Computed values

Q: What does HSE06 on r2SCAN geometries give for an O atom (bonded to 1 In and 2 Ga; to 2 In and 2 Ga without the defect; 3.06 Å from the defect) at interstitial H (charge -1; as H on metal; nearest metals Zn at 1.6 Å, Zn at 1.7 Å, In at 3.2 Å, In at 3.2 Å and Ga at 3.3 Å) in InGaZnO4 with an amorphous structure (remark: such values missed their lab check; a learned potential made the glass; usually not the lowest form at this charge)?
A: The oxygen-17 quadrupolar coupling C_Q is 3.67 MHz.